Calculated properties

Within transition-state theory on ωB97M-V//r2SCAN+rVV10, the reaction Hf(NMe2)4 → HfC8H24N4(H)* (in which the surface's O-H bond parts, with what it took from the surface in brackets; Hf(NMe2)4 = tetrakis(dimethylamido)hafnium) at a full inhibitor layer of dichlorodimethylsilane (bound by SiMe2Cl2 + H* → SiC2H6Cl* + HCl; 3.3 per nm²) on amorphous HfO2 with 6.7 OH/nm² (1.19 nm² cell, gas at 10 Pa) (remark: not checked against measurements; one patch of a glass that a learned potential made; with estimated vibrations) is found to have a log10 k_fwd (k_fwd in s⁻¹, adsorbed reactant) at 250 °C of 1.2.
Within optB88-vdW//r2SCAN+rVV10, the reaction Hf(MeCp)2Me2 → Hf(MeCp)Me2* + MeCp* (Hf(MeCp)2Me2 = dimethylbis(methylcyclopentadienyl)hafnium) at a full inhibitor layer of acetic acid (bound by AcOH → C2H3O2* + ½ H2; 7.4 per nm²), less one molecule per cell, on bare tungsten(110) (1.48 nm² cell) (remark: not checked against measurements; a surface atom is drawn up, over an unknown barrier; from a constrained structure, not a true saddle; the inhibitors move aside, over an unknown barrier) is found to have an energy of the transition state with respect to the separated reactants of 5.97 eV.